Calculated properties

polar orthorhombic (Pca21) HfO₂ with Sr on 3.12% of the cation sites and W on 3.12% of the cation sites (stress-free, one quasi-random Hf30SrWO64 cell) was studied in r²SCAN+rVV10, where its average Bader charge per Sr atom equals 1.59 e, its average Bader charge per Hf atom equals 2.73 e, its average Bader charge per W atom equals 3.14 e and its average Bader charge per O atom equals -1.35 e.